Simulation summary

Formula	Space group	Method	Result
Tl3VSe4	I-43m	r2SCAN+rVV10	total magnetic moment per atom 0.00 μ_B/atom
LaPt3S4	Pmmm	r2SCAN+rVV10	total magnetic moment per atom 0.00 μ_B/atom
Ba2Pa2O7	Fd-3m	r²SCAN	total magnetic moment per atom 0.00 μ_B/atom
Rh4Pt2P	P4/mmm	r²SCAN	crystal density 13.78 g/cm^3; cohesive energy of the solid 5.51 eV per atom; electronic DOS g(EF) 1.168 per eV per atom
aluminum phosphate	Cmcm	r²SCAN	total magnetic moment per atom 0.00 μ_B/atom
Tl3InCl4	Pm-3m	r2SCAN+rVV10	crystal density 5.63 g/cm^3; cohesive energy of the solid 2.98 eV per atom
Sr2Pt	Pnma	r²SCAN	cell volume per atom 31.2 Å^3/atom
ZnRh3Te6	P-31m	r²SCAN	total magnetic moment per atom 0.00 μ_B/atom